Calculated properties

We ran DFT (r2SCAN) on Ta$_4$ScC$_4$ (I4/m) and found that its shear modulus is 171 GPa and its Young's modulus is 417 GPa. We ran r2SCAN+U on lithium nickel orthosilicate (Li$_2$NiSiO$_4$) (Pmn2$_1$) and found that its net magnetic moment is 0.00 μB/atom. When Cr$_6$Ta$_7$ (R-3m) is calculated with DFT (r2SCAN), the largest atomic moment is 1.14 μB, the magnetisation is 0.01 T, the size of the spin polarisation at Fermi level is 0.00 % and the lead of parallel spins over the best other order is -6 meV per magnetic atom. When Sc$_3$AsTe$_2$ (C2/m) is calculated with DFT (r2SCAN), the shear modulus is 45 GPa and the Young's modulus is 111 GPa. We ran DFT (r2SCAN) on SnLa$_2$O$_5$(101) surface (Pnma) and found that its surface energy is 0.96 J/m2. When NiAuSb4 (P21/c) is calculated with DFT (r2SCAN), the net magnetic moment is 0.00 μB/atom. When GaInN$_2$ (I-42d) is calculated with HSE06+D3, the volume is 12.9 Å³/atom. When Cd$_7$MgO$_8$ (P3m1) (temperature: 300) is calculated with hybrid DFT (HSE06), the lattice thermal conductivity along c at 300 K by the Boltzmann equation in HSE06 is 11.71 W/(m K).